With transition-state theory on r2SCAN+rVV10, we obtain for the reaction [C4H10N]H* + Hf(NMe2)4 → [C4H10N]Hf(NMe2)3* + HNMe2 (Hf(NMe2)4 = tetrakis(dimethylamido)hafnium) at a full inhibitor layer of butylamine (bound by BuNH2 → C4H11N*; 1.7 per nm²) on a-Si$_{3}$N$_{4}$ slab terminated by NH$_{2}$ (4.3 nm⁻²) and NH (4.3 nm⁻²) (in-plane cell area 1.16 nm², pressure of the gas 10 Pa) (remark: not checked against measurements; an unconfirmed saddle; its edge-sharing tetrahedra may be unusually reactive; one patch of a glass that a learned potential made; other bonds change too; the slab has a lower form; with estimated vibrations) a log10 of the net rate per site in s⁻¹ at 150 °C, for this reaction in the absence of competing ones of -2.8, a log10 of the net rate per site in s⁻¹ at 250 °C, for this reaction in the absence of competing ones of -3.6 and a log10 of the net rate per site in s⁻¹ at 350 °C, for this reaction in the absence of competing ones of -4.2.
Calculations on the reaction cyclo[C(CH2CH3)CH2CH2CH2CH]* → cyclo[C(CH2CH3)CH2CH2CHCH]* + H* on Ni/Si-terminated NiSi(010) (axes b < a < c) with r2SCAN+rVV10//rev-vdW-DF2 (remark: not checked against measurements) yield a surface reaction energy ΔE, each adsorbate in its own cell of 0.17 eV.
With LAK on r2SCAN geometries, we obtain for an O atom (bonded to 2 In and 1 Ga; 3.09 Å from the defect) at interstitial H (charge -1; as a hydroxyl; nearest metals Ga at 2.4 Å, Zn at 2.7 Å, In at 2.7 Å, In at 2.9 Å and Ga at 2.9 Å) in low-density amorphous InGaZnO$_{4}$ (4.75 g/cm³) (remark: such values missed their lab check; a learned potential made the glass; it may ionize in a larger cell; metals trap two of the electrons, and in HSE06 such forms are almost never as stable as charge +1) a C_Q (e²qQ/h) of ¹⁷O of 4.55 MHz.
With PBE0-D3(BJ), we obtain for the gas-phase reaction MoOBr4 + SiH4 → Mo(O)HBr3 + SiH3Br (remark: not checked against measurements) a H$_{TS}$ − ΣH(separated reactants) at 298 K, one step of 73.7 kJ mol⁻¹ and an activation entropy at 298 K and 1 bar for a single step, relative to separated reactants of -141 J/(mol K).
Calculations on substitutional Co on the Ni site at the Σ3 (112)[1$\bar{1}$0] symmetric tilt grain boundary of CsCl-type NiAl (replacing nickel 2.4 Å from the grain-boundary plane, one solute atom for every 0.80 nm²) with r2SCAN (remark: not checked against measurements) yield an energy change on moving the solute from a substitutional site in bulk NiAl to the segregation site of -0.04 eV.
With r2SCAN+rVV10 with HSE06 band edges, we obtain for the arsenic interstitial in hexagonal BN (remark: a lower state may be missing; a further charge may be stable) a lowest stable net charge of -2 e.
Calculations on a surface W atom (bonded to 10 W, and to 2 C of the adsorbate; 0.2 Å above the adsorbate-free surface's top heavy atom; one of 2 alike) beside intact adsorbed tricarbonyl(2,3-dimethylbutadiene)ruthenium on clean W(110) (adsorbate coverage of 0.88 per nm²) with RPBE ΔSCF on r2SCAN+rVV10 geometries (remark: its lab check passed, but had no case like this; at best metastable, as a reacted form is lower) yield an E$_{B}$(W 4f7/2) (E$_{F}$ = 0, calibrated to one experimental line) of 31.49 eV and an E$_{B}$(W 4f7/2) − E$_{B}$(substrate W 4f7/2) of 0.09 eV.
Calculations on a carbon atom occupying an oxygen lattice site paired with a silicon atom occupying a hafnium lattice site in baddeleyite-type HfO$_{2}$ (charge +3, spin 1/2, on the O site with 3 Hf at a mean 2.08 Å, about C1 symmetry, nucleus: Hf with 6 O at 2.02 to 2.23 Å and 1 C at 2.71 Å, 2.71 Å from the atom with the most spin) with DD-PBE0 on HSE06 geometries (remark: the isotropic part lacks core polarization) yield an isotropic component of the ¹⁷⁷Hf hyperfine tensor of -14.2 MHz and an axial part (A∥ − A$_{iso}$)/2 of the ¹⁷⁷Hf hyperfine tensor of 4.66 MHz.
With LAK ΔSCF on r2SCAN geometries, we obtain for the metal atom (of those within 4 Å) whose 1s level changes most at interstitial H (charge +1) in a-In-Ga-O (cation ratio In:Ga = 3:1) (remark: not checked against measurements; a learned potential made the glass; some sites aren't minima in HSE06; some sites include a lasting rearrangement of the glass) a 1σ width of the Ga 2p core-level shift (CLS) distribution for the 4 sites where that species is Ga of 0.19 eV.
With HSE06-D3(BJ)//r2SCAN+rVV10, we obtain for the etch step (*O)3SiF + NH3(g) → (*O)2SiF(NH2) + *OH (NH3 breaking the Si-O back bond) on SiO$_{2}$(101) surface in the α-cristobalite phase with a silanol number of 4.9 OH/nm² (single silanols) (simulation cell of 1.63 nm²) a theoretical pre-reaction bandgap of the thin slab with surface states of 7.75 eV, a slab valence band maximum (VBM) including surface states, relative to vacuum, before reaction of -9.15 eV, an E$_{LUMO}$ (slab, before reaction, vs. vacuum) of -1.40 eV and a theoretical electronic band gap of the product-adsorbed thin slab, with surface states included of 6.91 eV.
With harmonic transition-state theory on RPBE//rev-vdW-DF2, we obtain for the reaction CHCCH* → CHC* + CH* on N/Ti-terminated TiN(100) a log10 of the rate constant of the forward reaction in s⁻¹ at 200 °C of -9.2, a log10 of the rate constant of the forward reaction in s⁻¹ at 300 °C of -5.3, a log10 of the rate constant of the forward reaction in s⁻¹ at 400 °C of -2.5 and a log10 of the reverse rate constant in s⁻¹ at 300 °C, per site at unit coverages of 4.5.
With a mean-field microkinetic model on RPBE//rev-vdW-DF2 (worse than guessing on published processes), we obtain for the CpIr(CO)2–purge–SiH$_{3}$N(CH$_{3}$)$_{2}$–purge sequence for thermal ALD of IrSi on the Si-terminated IrSi(011) substrate (lattice constants b < a < c) (doses: 10 Pa for 2 s then 100 Pa for 10 s, with 5 s purges) (remark: this model missed its lab check; growth from the precursor alone may be false; the precursor already loosens a ligand as it lands; the model has no sink for the precursor's carbon, so any that stays limits growth; unlimited, CVD-like growth from an endless supply of gas, off the film's composition, with solid C favoured) a net GPC (Ir, 400 °C) of 0.41 atoms/nm² and a net GPC (Si, 400 °C) of 0.65 atoms/nm².
With scalar-relativistic Hartree-Fock, we obtain for a free pair of neutral fluorine and germanium atoms (b = 0 trajectory on the lowest electronic state found, as a function of relative translational energy) (remark: not checked against measurements) a classical turning point at 1000 eV of 0.414 Å and a classical turning point at 3000 eV of 0.2696 Å.
With r2SCAN + SOC + Boltzmann transport with a constant mean free path, we obtain for orthorhombic Ru5 Si3 (space group Pbam, #55) (r²SCAN geometry, c < a < b setting) (remark: not checked against measurements) a relative resistivity change in a transverse magnetic field (orbital effect, averaged over three axes, B times mean free path of 100 T nm) of 2.3 %, a relative resistivity change in a transverse magnetic field (orbital effect, averaged over three axes, B times mean free path of 1000 T nm) of 62 %, a three-axis-averaged longitudinal orbital magnetoresistance at Bλ = 100 T·nm of 0.70 % and a three-axis-averaged longitudinal orbital magnetoresistance at Bλ = 1000 T·nm of 12 %.
Calculations on an O atom (neighbours Zn at 1.87 Å (which has 4 O), Zn at 1.92 Å (4 O), In at 2.12 Å (5 O); 3.22 Å from the defect) at an O vacancy (charge +2; the missing O was bonded to 1 In, 1 Ga and 2 Zn; nearest metals Zn at 2.4 Å, Zn at 2.4 Å, Ga at 2.6 Å, Zn at 3.3 Å and Ga at 3.4 Å) in a-In–Ga–Zn–O with cation ratio In:Ga:Zn = 1:1:2 (broadened by 1 eV, energy scale aligned to the experimental peak of ZnO) with r2SCAN with a full core hole (remark: such values missed their lab check; a learned potential made the glass; includes a lasting rearrangement of the glass) yield an oxygen K-edge XAS onset (0.25 Mb cross-section threshold) of 531.17 eV, an intensity-weighted mean energy of the O K-edge absorption (528–548 eV) of 538.30 eV, an oxygen K-edge absorption peak energy (1st of 3 peaks) of 534.6 eV, an O K-edge absorption peak energy (2nd of 3 peaks) of 536.1 eV and an energy position of peak 3 of 3 in the O K-edge absorption spectrum of 539.5 eV.
Calculations on the gas-phase electron-impact dissociative ionization PS + e⁻ → S⁺ + P + 2e⁻ with ωB97M-V//ωB97X-D3(BJ) (remark: not checked against measurements; unsure, as CCSD(T) disagrees) yield a thermochemical threshold at 0 K of 14.99 eV.
Calculations on the reaction Ru(EtCp)2 → C14H17Ru* + H* (by C-H scission; Ru(EtCp)2 = bis(ethylcyclopentadienyl)ruthenium) at a full inhibitor layer of acetic acid (bound by AcOH → C2H3O* + O* + ½ H2; 3.9 per nm²) on clean Mo(110) (A = 1.54 nm² per cell) with r2SCAN+rVV10 (remark: not checked against measurements) yield an E$_{TS}$ relative to the separated reactants of 0.72 eV, an activation barrier relative to the adsorbed state of 1.75 eV, a change in transition-state energy on inhibition, inhibited minus uninhibited, most favourable site on each surface of 3.81 eV and a reaction energy to the adsorbed products, relative to the separated reactants of -0.19 eV.
Calculations on a ferroelectric o-phase (Pca21) Hf$_{0.5}$Zr$_{0.5}$O$_{2}$ (111) layer between two grounded Ru (0001) contacts (6 cation planes thick, ordered alloy, hcp Ru strained to fit the film, abrupt single-domain model, polarization counted from cubic fluorite, with 1 O added for each outermost cation at its top interface, polarized away from the top interface) with LDA on r2SCAN+rVV10 geometries (remark: not checked against measurements) yield an internal electric field along the film normal (positive along the polarization) of -3.3 MV/cm.
With scalar-relativistic LDA, we obtain for a free pair of neutral beryllium and zirconium atoms (lowest state identified, spin-unrestricted SCF) (remark: unlike r2SCAN's) a net number of unpaired electrons at 0.1 Å of 2, a net number of unpaired electrons at 0.2 Å of 2, a net number of unpaired electrons at 0.4 Å of 0.00 and a net number of unpaired electrons at 1.8 Å of 2.
Calculations on Zr(NMe2)4 adsorbed on Si(110), with one H on each top Si atom (0.80 intact molecules per nm²) with r2SCAN+rVV10 yield a slab deformation energy of 0.01 eV, an adsorbate deformation energy of 0.10 eV, an adsorbate-surface interaction energy relative to the deformed fragments of -0.68 eV and a nonlocal dispersion contribution to the adsorption energy of -0.51 eV.
With r2SCAN, we obtain for an O atom (bonded to 3 Ga; 3.35 Å from the defect) at an O vacancy holding one H (charge +1; as H on metal; the missing O was bonded to 3 Ga; nearest metals Ga at 1.7 Å, Ga at 1.8 Å, Ga at 2.4 Å, Ga at 3.0 Å and Ga at 3.1 Å) in a-Ga$_{2}$O$_{3}$ (remark: not checked against measurements; a learned potential made the glass; includes a lasting rearrangement of the glass; without the cell's charged background, about 0.2 eV higher per unit of positive charge; with the core hole its sign may differ) an initial-state chemical shift of the O 1s binding energy from its mean in the defect-free film of -0.77 eV and an O 1s BE shift (initial state only, same atom, defective minus pristine) of -0.40 eV.
Calculations on the reaction Hf(MeCp)2Me(OMe) → Hf(MeCp)2(OMe)* + Me* (Hf(MeCp)2Me(OMe) = methoxo(methyl)bis(methylcyclopentadienyl)hafnium) at a full inhibitor layer of aniline (bound by aniline → C6H6N* + ½ H2; 5.4 per nm²), less one molecule per cell, on bare Cu(111) (1.48 nm² cell, gas at 10 Pa) with transition-state theory on optB88-vdW//r2SCAN+rVV10 (remark: not checked against measurements; a lower path may exist; a surface atom is drawn up, over an unknown barrier; from a constrained structure, not a true saddle; the product can fall back, so it assumes a further step that takes 1 s; with estimated vibrations) yield a log10 of the net rate per site in s⁻¹ at 150 °C, for this reaction in the absence of competing ones of -27.6, a log10 of the net rate per site in s⁻¹ at 250 °C, for this reaction in the absence of competing ones of -25.3 and a log10 of the net rate per site in s⁻¹ at 350 °C, for this reaction in the absence of competing ones of -23.7.
Calculations on the etch step *RuO + *O → RuO2(g) (the Ru is an adatom, and takes O from the terrace) on Ru(0001) with 1.0×10¹⁴ O/cm² on its terrace (surface area of 1.01 nm² per cell) with RPBE//r2SCAN+rVV10 (remark: not checked against measurements; a higher saddle may lie on the way; a structure isn't fully relaxed; its electronic state is in doubt; the open-shell product is less sure; the saddle may be that of another motion) yield an effective activation energy E$_{a}$,eff (largest uphill climb from any state to a later one, desorption included) of 3.74 eV.
With r2SCAN-D4//ωB97X-D3(BJ), we obtain for electron-impact ion-pair formation from gas-phase W(NH$_{3}$) giving NH$_{3}$⁺ + W⁻ (remark: not checked against measurements) a thermochemical threshold at 0 K of 9.86 eV.